Calculated properties

Calculations on a nearest-neighbor V_O–Al_Zr pair in baddeleyite (ZrO2) (charge 0, spin 1/2, on the O site with 3 Zr at a mean 2.09 Å, about C1 symmetry, nucleus: O with 1 Al at 1.92 Å and 2 Zr at 2.04 to 2.07 Å, 3.7 Å from the atom with the most spin) with r2SCAN on HSE06 geometries (remark: in a test radical the isotropic part was over 25% off the all-electron value) yield an isotropic ¹⁷O hyperfine constant A_iso of -13.5 MHz and an anisotropic part b of the ¹⁷O hyperfine interaction (A∥ = a_iso + 2b) of -2.49 MHz.
With r2SCAN ΔSCF on r2SCAN+rVV10 geometries, we obtain for a Zr atom (in C6H17N2OZr; bonded to 2 N and O, and to 2 O of the surface) of the adsorbed product of the step O-Zr(NEtMe)3* + H2O → O-Zr(NEtMe)2(OH)* + HNEtMe (earlier: Zr(NEtMe)4 binds at O-H and loses NEtMe as HNEtMe) on hydroxyl-covered hexagonal La2O3(0001) bearing 10.0 OH groups per square nanometer (coverage = 0.83/nm2) (remark: not checked against measurements; one of several forms of this termination; the surface is metastable, as it has a lower form; the product may have lower forms; a little less sure, as it converged slowly; less sure for a transition metal in a compound) a core-level Zr 3d5/2 binding-energy shift (relative to Zr bonded to 4 N in gaseous Zr(NEtMe)4) of -0.73 eV and a final-state (screening) part of the Zr 3d5/2 shift (relative to Zr bonded to 4 N in gaseous Zr(NEtMe)4) of -0.56 eV.
Calculations on the removal of one surface atom as AgH(g) on Ag(111) slab, initially bare, with H surface coverage of 3.5 atoms per square nanometre (lateral cell area of 0.86 nm²) with r2SCAN+rVV10 (remark: not checked against measurements; an upper bound) yield an energy required for removal at the least strongly held site found, any ligands being taken from the surface of 3.56 eV.
Calculations on the gas-phase ion-pair formation e⁻ + Pt(CO)3(py) → Pt(CO)2(py)⁻ (as loosely held pieces) + CO⁺ + e⁻ (py: pyridine) with r2SCAN-D4//ωB97X-D3(BJ) (remark: not checked against measurements) yield a thermodynamic energy threshold E_thr at 0 K of 13.91 eV.
Calculations on Pt on Si's site next to S on Si's site in diamond cubic Si (space group Fd-3m) (charge +1, spin 1/2, about C1 symmetry, nucleus: S with 3 Si at 2.33 Å and 1 Pt at 2.45 Å, part of the defect, 2.45 Å from the atom with the most spin) with HSE06 hybrid DFT (remark: rough, as it's sensitive to the k-mesh; the isotropic part lacks core polarization) yield a smallest-magnitude principal component of A(³³S) of -3.44 MHz, a ³³S A-tensor eigenvalue with the middle absolute value of -4.45 MHz and a largest-magnitude principal component of A(³³S) of -6.14 MHz.
With G0W0@ωB97X-D3(BJ)//ωB97X-D3(BJ), we obtain for gaseous MoOCl(NMe2) (name: chloro(dimethylamido)oxomolybdenum) (remark: not checked against measurements; a ground state's spin is unsure) an ionisation energy of occupied level 19, counted from the highest, degenerate levels grouped of 16.3 eV, an ionisation energy of occupied level 20, counted from the highest, degenerate levels grouped of 16.7 eV, an ionisation energy of occupied level 21, counted from the highest, degenerate levels grouped of 20.8 eV, an ionisation energy of occupied level 22, counted from the highest, degenerate levels grouped of 23.7 eV, an ionisation energy of occupied level 23, counted from the highest, degenerate levels grouped of 23.9 eV and an ionisation energy of occupied level 24, counted from the highest, degenerate levels grouped of 27.7 eV.
Calculations on polar orthorhombic (Pca21) Hf0.5Zr0.5O2 with Mg on 3.12% of the cation sites and W on 3.12% of the cation sites (stress-free, one quasi-random Hf15Zr15MgWO64 cell, uniform polarization reversal with oxygen crossing the cation planes, through Pbcm) with r2SCAN meta-GGA (remark: the same calculation in r2SCAN+rVV10 missed its lab check; real films switch at far lower fields) yield a forward-switching intrinsic E_c, from the steepest gradient of the energy–polarization path of 16.9 MV/cm and an intrinsic switching field from the maximum slope of the energy path, backward of 16.9 MV/cm.
With rev-vdW-DF2 with HSE06 band edges, we obtain for Ag_Si in zircon-type HfSiO4 (μ_i = μ_i(pure element) for every species) (remark: not converged with the cell's size; not checked against measurements) a ΔH_f (E_F = E_VBM + E_g/2) of 10.64 eV and a favored charge state for the Fermi level at the gap center of -2 e.
Calculations on Si on Y's site next to interstitial O in cubic Y2O3 (space group Ia-3) (charge -1, C1 symmetry, local vibrational mode: the highest of 5 found about its light atoms, mainly a stretch of Si-O) with RPBE at r2SCAN's lattice (remark: its lab check passed, but had no case like this) yield a harmonic frequency ω of 905 cm⁻¹.
Calculations on the aqueous Si-H bond oxidation of SiH3-H by H2O2 (with HF) (stepwise oxidation, alternative to the lowest path found, 3 added explicit waters, 1 M preassembled etchant) with r2SCAN-D4/SMD//B3LYP-D4 (remark: this method missed its lab check) yield a Δ‡G at 25 °C (greatest increase from the reactants or any preceding local minimum) of 104.1 kJ mol⁻¹.
With DD-PBE0 on HSE06 geometries, we obtain for a nearest-neighbor H_i–Zr_Al pair in wurtzite AlN (charge +1, spin 1/2, about Cs symmetry, nucleus: Zr with 5 N at 2.04 to 2.90 Å and 1 H at 2.09 Å, part of the defect, 2.09 Å from the atom with the most spin) (remark: this charge is never the stable one; the isotropic part lacks core polarization) an axial hyperfine parameter b of ⁹¹Zr (defined by A∥ = a + 2b) of -13.4 MHz.
With r2SCAN-D4//rev-vdW-DF2, we obtain for gaseous GaC9H21S3 in the saturated vapor over solid Ga2(C3H7S)6 (C3H7S has SMILES CC(C)[S-]) (molecular crystal (P-1, 1 f.u. per primitive cell), hypothetical Al-analogue packing, disordered crystal modelled with a single ordered arrangement) (remark: the same calculation in rev-vdW-DF2 missed its lab check on differences between like compounds; melting and decomposition are ignored; this method overstates metal-organics' vapor pressures, on average over tenfold) a mole fraction at T(P_vap = 1 Torr) of 0.27.
Calculations on the reaction Cl(g) → Cl(surface) on initially bare 4H-SiC(11-20) after adsorption of 3.7 Cl per nm² (lateral cell area of 1.07 nm²) with rev-vdW-DF2//r2SCAN+rVV10 (remark: r2SCAN+rVV10 missed its lab check on metals) yield a mean ΔE_rxn from zero up to this coverage of -3.57 eV.
Calculations on the net deposition reaction 5 Mo(N(CH3)2)4(gas) + 3 SiH3CH3(gas) = Mo5Si3(solid) + 20 CH3NCH2(gas) + 13 H2(gas) + 3 CH4(gas) with rev-vdW-DF2 (remark: this method missed its lab check, putting depositions too far uphill) yield a ΔE_elec of reaction of 11.74 eV, a ΔG_rxn (200 °C, each gas at 1 bar) of -10.42 eV, a ΔG_rxn (300 °C, each gas at 1 bar) of -14.34 eV and a ΔG_rxn (400 °C, each gas at 1 bar) of -18.29 eV.
Calculations on an In atom (bonded to 6 O at 2.08 to 2.41 Å) (the higher in coupling of 2 such) in indium zinc oxide (amorphous, 2 In per 1 Zn) (undefected host, quenched structure no. 7) with r2SCAN with semicore states (remark: such values missed their lab check, which had only other elements; a learned potential made the glass) yield a QCC C_Q for In-115 of -228 MHz.
With r2SCAN meta-GGA, we obtain for polar orthorhombic (Pca21) ZrO2 with La on 3.12% of the cation sites and H on 1.56% of the anion sites (stress-free, one quasi-random Zr31LaO63H cell) (remark: not checked against measurements) a VRH bulk modulus of 199 GPa and a shear modulus (Voigt–Reuss–Hill average) of 102 GPa.
Calculations on an interstitial H atom near the interface of a SiO2 layer on Ge(001) (1.0 Å from interface 2 in a-SiO2, bonded to 1 O for q = +1 and to 1 O for q = -1) with HSE06 hybrid DFT (remark: one site in one model) yield a net spin magnetic moment in charge state +1 of 0.00 μB, a nearest-neighbor distance of the H atom, to O, charge state +1 of 0.969 Å and a partial charge of the hydrogen atom from intrinsic atomic orbitals, charge state +1 of 0.44 e.
Calculations on the TiN/o-Hf0.5Zr0.5O2/TiN stack in short circuit ((001)-oriented Pca2_1 film, Ti-terminated (111) electrodes) (8 cation planes thick, ordered alloy, rock-salt TiN strained to fit the film, abrupt single-domain model, polarization counted from cubic fluorite, with Mo in place of the metal of the electrode's first plane at its top interface, polarized toward the top interface, at the interface that the polarization points away from) with r2SCAN+rVV10 (remark: not checked against measurements) yield an interlayer spacing between the last cation layer of the film and the first electrode layer of 2.81 Å, an intralayer buckling of the electrode's 1st layer of 0.11 Å, a net charge of the nearer electrode half by Bader partitioning, normalised to interface area of 5.79 e/nm², an average Bader charge per O atom in the film's outermost O layer of -1.40 e and a maximum protrusion of film oxygen beyond the film's outermost cations of 1.70 Å.
Calculations on a suspended (100)-oriented film, 0.72 nm in thickness, of cubic AlNb3 (space group Pm-3n) (5 atomic layers thick, with two Al/Nb-terminated surfaces) with r2SCAN meta-GGA (remark: magnetic here, unlike the bulk, perhaps spuriously; functionals differ widely on its moments) yield a highest atom-resolved magnetic moment of 0.11 μB, an algebraically smallest magnetic moment on any atom (largest moment defined as positive) of -0.03 μB and a net magnetic moment per 11-atom cell (sum of atomic moments) of 0.38 μB.
Calculations on the gas-phase ligand exchange ScCp2Cl + Zn(C2H5)2 → Sc(C2H5)Cp2 + Zn(C2H5)Cl with ωB97M-V//ωB97X-D3(BJ) (remark: not checked against measurements) yield a ΔH_r(T = 298 K) of 57.4 kJ mol⁻¹, a molar Gibbs energy change on reaction at 100 °C and a pressure of 1 bar of 65.1 kJ mol⁻¹, a molar Gibbs energy change on reaction at 200 °C and a pressure of 1 bar of 66.6 kJ mol⁻¹, a molar Gibbs energy change on reaction at 300 °C and a pressure of 1 bar of 68.0 kJ mol⁻¹ and a molar Gibbs energy change on reaction at 400 °C and a pressure of 1 bar of 69.3 kJ mol⁻¹.
Calculations on the aqueous cleavage of the Si-Si bond of SiH-Si at a corner of a ten-atom cage cut from silicon and capped with H, as on a (111) face (a cluster model of silicon) by F⁻ with NH4⁺ (1 M pre-complexed etchant, +3 explicit H2O, direct reaction, no adduct formed) with PBE0-D3(BJ)/SMD//B3LYP-D4 (remark: this method missed its lab check; no saddle was found, so a constrained structure stands in for it) yield a relative Gibbs free energy of TS1 (Si-F bond making, Si-Si bond breaking, 25 °C, separated reactants = 0) of 122.0 kJ mol⁻¹.
Calculations on the band of the bend of CH bonded to two C and Ir (the 2nd highest in wavenumber of 5 such; one mode per cell) at the reacting site after the step RuCp2 → Ru(C5H5)* + C5H5* on bare (111)-oriented Ir (lateral cell size 1.0 nm²) with DFT (PBEsol) (remark: not checked against measurements; the product may have lower forms) yield an IR band intensity per simulation cell (electric field along the surface normal) of 0.0 km/mol.
With dielectric-dependent r2SCAN hybrid on r2SCAN geometries, we obtain for Si on Ga's site at the perfect screw dislocation in GaAs (space group F-43m) (Burgers vector 1/2⟨110⟩, line along ⟨110⟩, core structure: glide set, reconstructed with a double period, one defect per 16.0 Å of line) (remark: the same calculation in r2SCAN missed its lab check in Si) a binding energy to the dislocation (positive = attractive) for a mid-gap Fermi level, charge state 0 at the core and +1 in the bulk of 0.32 eV.
Calculations on C on Si's site next to Hf on Si's site in β-Si3N4 (space group P63/m) (net spin 1 μB at charge -1 and 0 μB at charge -2) with DD-r2SCAN + one-dimensional multiphonon theory with HSE06 coupling (remark: it has rearranged away from the named sites; the carrier changes its orbital on the way; one vibration describes it poorly; from an extrapolated curve; other routes probably dominate; such values missed their lab check badly, and real capture can be far faster) yield a σ_p(T = 300 K) for direct multiphonon capture of a hole at a defect of charge -2 of 7.4e-16 cm².
With binary-encounter-Bethe (BEB) theory on G0W0 levels//ωB97X-D3(BJ), we obtain for gaseous AlMe2(CH2tBu) (name: dimethyl(neopentyl)aluminium) (remark: not checked against measurements) a Maxwellian electron-impact ionization rate coefficient at T_e = 2 eV of 5.5e-16 m³/s, a Maxwellian electron-impact ionization rate coefficient at T_e = 3 eV of 4.8e-15 m³/s, a Maxwellian electron-impact ionization rate coefficient at T_e = 5 eV of 3.3e-14 m³/s and a Maxwellian electron-impact ionization rate coefficient at T_e = 10 eV of 1.8e-13 m³/s.
Calculations on (Ba, Zr) co-substituted perovskite SrTiO3 (4 Ba on Sr sites and 4 Zr on Ti sites per 8 formula units) (stress-free P1 structure, one SQS configuration, axes of the pseudocubic cell with a ≤ b ≤ c) with PBEsol on r2SCAN+rVV10 geometries (remark: not checked against measurements) yield an average strontium Born charge along a of 2.56 e, an average Born dynamical charge of Sr along b of 2.62 e, an average c-axis Born charge of strontium of 2.56 e, an average barium Born charge along a of 2.69 e, an average Born dynamical charge of Ba along b of 2.73 e and an average c-axis Born charge of barium of 2.78 e.
With r2SCAN ΔSCF on HSE06 geometries, we obtain for an Al atom (bonded to 3 O at 1.74 to 1.77 Å and 1 N at 1.81 Å; bonded to the added N; 0.3 Å into the amorphous InGa3Zn2O8 from the interface) at an O vacancy with added NH (charge 0; 0.6 Å into the amorphous Al2O3 from the interface) in a stack of amorphous Al2O3 on amorphous InGa3Zn2O8 (remark: atoms' shifts narrowly missed their lab check; one small model of the interface; includes a wider rearrangement of the stack; the frozen core made Al's shifts 12% off in test molecules) a ΔBE (Al 2p, same atom, with defect minus without) of -0.31 eV.
With r2SCAN+rVV10, we obtain for W(CO)6 adsorbed on W(110)-(2×1)-O with 0.5 ML O in threefold hollows (non-dissociative adsorption, θ = 0.88 nm⁻²) (remark: at best metastable, as a reacted form is lower in r2SCAN+rVV10) a slab deformation energy of 0.54 eV, an adsorbate deformation energy of 3.71 eV, an interaction energy (E_int) of the distorted fragments, adsorbate and surface of -5.32 eV and an E_ads,nl (nonlocal dispersion part of the adsorption energy) of -0.94 eV.
With r2SCAN on HSE06 geometries, we obtain for a nearest-neighbor S_O–C_O pair in quartz (SiO2) (space group P3221) (charge +1, spin 1/2, about C1 symmetry, nucleus: O with 2 Si at 1.61 to 1.62 Å, 2.69 Å from the atom with the most spin) (remark: in a test radical the isotropic part was over 25% off the all-electron value) an isotropic ¹⁷O hyperfine constant A_iso of -6.42 MHz and an anisotropic part b of the ¹⁷O hyperfine interaction (A∥ = a_iso + 2b) of -5.23 MHz.
Calculations on IrF6 adsorbed on the C2H5-precovered (3.9 nm⁻²), Al/Ir-terminated IrAl(110) surface (simulation cell of 1.02 nm² in the surface plane) with optB88-vdW//rev-vdW-DF2 (remark: the same calculation in rev-vdW-DF2 missed its lab check on clean surfaces) yield an E_ad (negative = bound) of -5.10 eV.
With r2SCAN+rVV10 on rescaled PBEsol geometries, we obtain for cubic Ni (557) (space group Fm-3m) (stepped surface with (111) terraces, unreconstructed) (remark: not checked against measurements) a work function Φ of 4.80 eV. Experimentally, Ni (Fm-3m) has a work function of 5.15 eV (clean metal electrode).
With rev-vdW-DF2, we obtain for the reaction RhCp(CO)* → Rh(CO)* + (Cp)* on Rh(100) a r(Rh···C) of the scissile bond in the transition structure of 2.79 Å, an imaginary frequency of the transition state (magnitude, rigid slab) of 88 cm⁻¹, a q_Bader(ads) at the TS of -0.50 e and a zero-point energy correction to the forward activation energy of -0.01 eV.